First-principles data

| formula | symmetry | method | formation energy [eV per atom] |
|---|---|---|---|
| Ag3ZnGaAl | P21/m | r2SCAN meta-GGA | 0.01 |
| Cl6 K1 Na2 Tl3 | C2/m | r2SCAN+rVV10 | -1.67 |
| Al1 Au1 Sr1 | P2_13 | r2SCAN meta-GGA | -0.68 |
| Ge1 Mn1 O1 | Imm2 | r2SCAN meta-GGA | -0.99 |
| C9H21Cl2N3OPt | P-1 | r2SCAN+rVV10 | -0.30 |
| Ca1 Eu2 Po3 | P-3m1 | r2SCAN+rVV10 | -1.66 |
| Ag2ZnAl | P4/mmm | r2SCAN meta-GGA | -0.02 |
| Nb3Fe8Ir | R3m | r2SCAN meta-GGA | -0.08 |
| Au2 Ga1 Ni1 O4 | P-3m1 | r2SCAN+U | -1.09 |
| Cu1 Ni1 Sb2 Sr2 | P-6m2 | r2SCAN+rVV10 | -0.77 |
| Ba1 Nb1 S4 | C2/c | r2SCAN+rVV10 | -1.39 |
| Y2Mo3O12 | Pba2 | r2SCAN meta-GGA | -2.72 |
| BaSbP | P21/m | r2SCAN+rVV10 | -0.93 |
| Co1 Ga3 Na3 O8 | R-3m | r2SCAN+U | -1.90 |
| Mo3CrB4 | Imm2 | r2SCAN meta-GGA | -0.49 |
| Ba2 Mo1 O6 Th1 | I4/m | r2SCAN+U | -3.15 |
| Ag2TeO4 | C2/c | r2SCAN meta-GGA | -0.68 |
| Cu1 La2 O6 Ti1 | P2_1/c | r2SCAN meta-GGA | -3.07 |
| Au4 Br1 Rb7 | Cm | r2SCAN meta-GGA | -0.49 |
| Li2CuNiO4 | C2/c | r2SCAN+U | -1.40 |
| Rh4Pd5Ge4 | I4/m | r2SCAN meta-GGA | -0.41 |
| Cr1 O4 V1 | Pmn2_1 | r2SCAN+U | -2.32 |
| Ga4 Mg2 Sr1 | Immm | r2SCAN meta-GGA | -0.33 |
| Co1 F4 O2 | P-1 | r2SCAN+U+rVV10 | -1.25 |